Calculated properties

Hf7ZrC8 (C2/m, No. 12) was studied in PET-OMat-S (machine-learned potential), where its B0 equals 232 GPa.
K2Na4MnCl8 (I4/mmm, No. 139) was studied in PET-OMat-S (machine-learned potential), where its B0 equals 19 GPa.
Within rigid-ion Morse (force field), MgZnGe2O6 (Cm, No. 8) is found to have a B0 of 134 GPa.
Within MACE-MPA-0 (machine-learned potential), Na2Li4MnCl8 (I4/mmm, No. 139) is found to have a B0 of 25 GPa.